Calculated properties

compound	functional	Ni-N distance (new bond in the first product) [Å]	Ni-N Mayer bond order (new bond in the first product)	Hirshfeld charge on the Ni in the first product [e]	H-C distance (new bond in the second product) [Å]	H-C Mayer bond order (new bond in the second product)
gas-phase protolysis Ni(CH2CHCH2)Cp + (CH3)3CNH2 → Ni((CH3)3CNH)Cp + CH3CHCH2	ωB97X-D3(BJ)	1.80	1.03	0.24	1.10	0.96